DFT results

Crystal; Space group; Theory; Result
MnPd2Pt8; C2/m; r2SCAN; "Fermi-level DOS projected onto Mn 3d orbitals (per eV per Mn atom) 0.24; Fermi-level DOS projected onto Pd 4d orbitals (per eV per Pd atom) 1.20; Fermi-level DOS projected onto Pt 5d orbitals (per eV per Pt atom) 1.20"
PbInPuBr6; P-31c; r2SCAN+rVV10; net magnetic moment μ 0.56 μB per atom
Sc3CuN; Cmcm; r2SCAN; "mean Sc Bader volume 12.5 Å3; mean Cu Bader volume 29.1 Å3; mean N Bader volume 15.0 Å3"
K3V3O8; P-3m1; r2SCAN+U; net magnetic moment μ 0.00 μB per atom
C7H17NaO10; P21; r2SCAN+rVV10; "hole density-of-states effective mass 13 m₀; effective density of states in the valence band at 300 K 1.2e+21 cm⁻³; splitting of the top two valence bands 0.00 eV"
WRu4Ga3; R-3m; r2SCAN; "W–Ru nearest-neighbor distance 2.58 Å; Ru–Ga nearest-neighbor distance 2.60 Å"
RbTl2CuBr5; I4cm; r2SCAN+U+rVV10; computed Eg^SOC 0.00 eV
SrScSi4N7; P63mc; HSE06; "computed smallest direct band-gap energy Eg,dir 4.47 eV; computed Eg^SOC 4.34 eV"
K2AmF7; C2/c; r2SCAN; Am atomic magnetic moment μ(Am) 3.70 Bohr magnetons
La2IrB10; Pbam; r2SCAN; bulk elastic modulus 195 GPa
SrZnSi; P-6m2; r2SCAN; "Re(ε) at 633 nm 3.4; imaginary permittivity ε″ at 633 nm 19"
AuRhS2; P2/c; r2SCAN shifted to the HSE06 gap; "computed optical absorption onset relative to Eg 0.02 eV; photon energy at which the direct absorption coefficient reaches 10 μm⁻¹ 1.90 eV; direct-transition absorption coefficient α(589 nm) 16 per μm; ideal solar cell efficiency for a 0.5 μm thick absorber with direct absorption only 30.3 %"